When a surface Ru atom (bonded to H, O and 9 Ru, and to Si of the adsorbate; 1.0 Å below the adsorbate-free surface's top heavy atom; one of 2 alike) beside reacted SiH3(NMe2) (split into C2H7NSi (on Ru) and 2 × H (on Ru)) on O(2×2)/Ru(0001) surface with hcp-site O at 1/4 ML coverage (adsorbate coverage of 0.99 per nm²) is calculated with PBEsol ΔSCF on r²SCAN+rVV10 geometries (remark: its lab check passed, but had no case like this; other products may be lower), the Ru 3d5/2 core-electron binding energy (CEBE) from E$_{F}$ on a scale anchored to one measured line is 279.93 eV and the Ru 3d5/2 chemical shift referenced to the substrate's own Ru 3d5/2 line is -0.06 eV.